{"formula": "AlAsO4", "sg": "I-4", "xc": "r2SCAN", "calculated Eg (direct) [eV]": 5.30}
{"formula": "Ga4GeSb2Se", "sg": "I-42m", "case": "temperature: 300", "xc": "PBEsol", "four-phonon scattering fraction for heat-carrying phonons at 300 K (BTE, PBEsol) [%]": 12.8, "PBEsol BTE phonon MFP at 50% thermal conductivity accumulation at 300 K [nm]": 107.7}
{"formula": "RbScO2", "sg": "R-3m", "case": "temperature: 300, mass of: Sc, mass: 160.0", "xc": "Boltzmann equation in r2SCAN, with Sc's mass set to 160", "κl,avg (300 K, BTE, r2SCAN, mass of one element modified) [W/m-K]": 8.95, "r2SCAN Boltzmann-transport lattice thermal conductivity κl along the best-conducting direction at 300 K after mass substitution on one element [W/m-K]": 10.53, "r2SCAN BTE phonon thermal conductivity κph in the direction of poorest heat conduction at 300 K, with one element assigned a different mass [W/m-K]": 5.80, "ratio of maximum to minimum directional lattice thermal conductivity at 300 K from the Boltzmann transport equation with r2SCAN and an altered atomic mass for one element": 1.81, "isotopically pure average lattice thermal conductivity at 300 K (r2SCAN, BTE, one element's mass changed) [W/m-K]": 9.01, "average frequency-normalised phonon broadening at 300 K from Boltzmann transport in r2SCAN with a modified mass for one element [%]": 2.26}
{"formula": "PdAuPb4", "sg": "I422", "xc": "r2SCAN", "mean atomic volume [Å³ per atom]": 25.0}
{"formula": "KNb3O8", "sg": "No. 59", "xc": "HSE06", "low-frequency dielectric constant": 15.8}
{"formula": "Ni3SeTe", "sg": "No. 146", "xc": "r2SCAN+rVV10, for the best-conducting or the mean polarisation", "remark": "above a zero of ε1 at 0.44 eV that is too damped to count", "lowest plasmon energy (best-conducting or mean polarization) [eV]": 19.73}
{"formula": "GaO6TlZn3", "sg": "No. 160", "xc": "r2SCAN", "mean atomic volume [Å³ per atom]": 12.1}
{"formula": "K2TbCl5", "sg": "Pnma", "xc": "r2SCAN", "crystallographic density Dx [g/cm3]": 3.19, "energy relative to competing phases [meV per atom]": -23}
{"formula": "Cu2S3SiTeZn", "sg": "No. 8", "xc": "at 0 K, r2SCAN", "largest linear electro-optic coefficient at constant strain [pm/V]": 3.61, "maximum clamped EO figure of merit n³r/εr (εr in the field direction) [pm/V]": 8.13, "maximum clamped electro-optic figure of merit n³r [pm/V]": 81.7}
{"formula": "pseudowollastonite (CaSiO3)", "sg": "C2/c", "case": "(113) surface", "xc": "r2SCAN+rVV10", "remark": "may be polar", "surface energy [J m⁻²]": 1.15}
{"formula": "Cd2MgTe3", "sg": "No. 9", "xc": "r2SCAN+rVV10", "calculated Eg (direct) [eV]": 1.76}
{"formula": "CdTeI", "sg": "C2/m", "xc": "r2SCAN+rVV10", "total magnetic moment per atom [μB per atom]": 0.00}
{"formula": "Cu3MgO14V4", "sg": "No. 1", "xc": "r2SCAN+U with independent particles and r2SCAN+U's gap, where absorption reaches 1 per μm", "remark": "by direct transitions alone, 0.26 eV above the indirect gap", "threshold energy hν for an absorption coefficient of 1 per micron [eV]": 2.30}
{"formula": "KBaTa2O6", "sg": "Fm-3m", "xc": "r2SCAN", "mean atomic volume [Å³ per atom]": 13.2}
{"formula": "bixbyite In2O3", "experiment": "electronic permittivity 3.95", "xc": "r2SCAN", "optical dielectric constant": 4.32, "lowest optical phonon frequency at Γ [cm-1]": 98, "highest Γ-point phonon frequency including LO–TO splitting [cm-1]": 619}
{"formula": "Ba3In2O6", "sg": "No. 139", "xc": "Boltzmann equation in r2SCAN", "off-diagonal fraction κOD/κL at 300 K (BTE, r2SCAN) [%]": 15.31, "lattice thermal conductivity anisotropy ratio κ_max/κ_min at 300 K (BTE, r2SCAN)": 1.38, "smallest principal value of the lattice thermal conductivity tensor at 300 K from the Boltzmann transport equation with r²SCAN [W/m-K]": 1.89, "⟨Γ/ω⟩ (phonon BTE, r2SCAN, 300 K) [%]": 5.58, "average κL at 300 K (BTE, r2SCAN) [W/m-K]": 2.37}
{"formula": "Sc7P3", "sg": "P63mc", "case": "(21-31) surface", "xc": "r2SCAN+rVV10", "surface energy [J m⁻²]": 1.54}
{"formula": "Sb2SiO5", "sg": "C2/c", "case": "bands: hse06, direction: fastest, kelvin: 600, field: 100, length: 50, height: 0.7", "xc": "ensemble Monte Carlo (on r2SCAN's valleys corrected by HSE06, with an input set by hand)", "remark": "with an input chosen by hand", "average electron velocity over the first 50 nm at 100 kV/cm and 600 K [10⁷ cm/s]": 0.17, "μe along the field (Monte Carlo, 600 K) [cm2/V·s]": 18}
{"formula": "Sr2Cu2ZrS5", "sg": "C2/m", "xc": "r2SCAN+rVV10", "B0 [GPa]": 66}
{"formula": "C2N2 (001) surface", "sg": "No. 61", "xc": "r2SCAN", "ionization potential (IP) [eV]": 9.10}
{"formula": "Lu2O5Zr", "sg": "No. 15", "xc": "r2SCAN", "formation enthalpy [eV per atom]": -3.75}
{"formula": "Mg2Pt9W (001) surface", "sg": "No. 123", "xc": "r2SCAN", "surface energy [J m⁻²]": 2.06}
{"formula": "CdZnGe2As4", "sg": "I-4", "xc": "vdW-DF-cx", "formation enthalpy [eV per atom]": -0.08}
{"formula": "MgO3V", "sg": "No. 63", "xc": "HSE06", "remark": "without scattering by spins", "lattice thermal conductivity κa at 300 K (Boltzmann transport, HSE06 hybrid functional) [W/m-K]": 16.09, "lattice thermal conductivity along the b axis at 300 K from the Boltzmann transport equation with HSE06 [W/m-K]": 12.79, "κL,c (300 K, BTE, HSE06) [W/m-K]": 16.76, "direction-averaged LTC in the isotopically pure limit at 300 K (phonon BTE at the HSE06 level) [W/m-K]": 15.31, "largest eigenvalue of the κl tensor at 300 K (HSE06 + BTE) [W/m-K]": 16.76}